First-principles data

| Crystal | Space group | Theory | Lattice thermal conductivity (κ_xx + κ_yy + κ_zz)/3 at 300 K [W/m-K] | Mean κ_lat of the monoisotopic crystal at T = 300 K [W/m-K] |
|---|---|---|---|---|
| InAl3N4 | Amm2 | PET-OMAD-S (machine-learned potential) | 74.95 | 75.38 |